formula, space group, system, functional, lowest zone-centre optic mode frequency (negative when imaginary) [cm-1]
Hg2SeTe, "P-4m2, #115", +3.6% shear strain between [110] and [001], PET-OMat-S+D3(BJ) (machine-learned potential), 11.90
Zn2STe, P-4m2, -, DFT (PBEsol), 67.25